[r2SCAN] TaRuCo2 in I4/mmm, tetragonal, -1.6% biaxial strain in the (001) plane: a-axis length = 3.647 Å, cell length c = 7.521 Å, density = 13.27 g/cm^3, average nearest-neighbor distance ⟨d_NN⟩ = 2.579 Å, shortest Ru nearest-neighbour distance = 2.579 Å, maximum distance from Ru to its first-shell neighbors = 2.619 Å
[HSE06] LaY2In3Se6 in C2/m, monoclinic, C2/m order with 67% unlike pairs: a-axis length = 7.308 Å, lattice constant b = 12.64 Å, cell length c = 8.089 Å, density = 5.287 g/cm^3, average nearest-neighbor distance ⟨d_NN⟩ = 2.982 Å
[r2SCAN] Nb3Ru5Ni4 in Pmmm, orthorhombic, -2% biaxial strain in the (100) plane: a-axis length = 3.879 Å, lattice constant b = 3.754 Å, cell length c = 10.86 Å, density = 10.70 g/cm^3, average nearest-neighbor distance ⟨d_NN⟩ = 2.599 Å, shortest Nb nearest-neighbour distance = 2.584 Å
[r2SCAN] Ru2GeSi in P21, +1.2% biaxial strain in the (010) plane: a-axis length = 4.834 Å, lattice constant b = 4.726 Å, cell length c = 4.852 Å, density = 9.077 g/cm^3, average nearest-neighbor distance ⟨d_NN⟩ = 2.414 Å, shortest Ru nearest-neighbour distance = 2.400 Å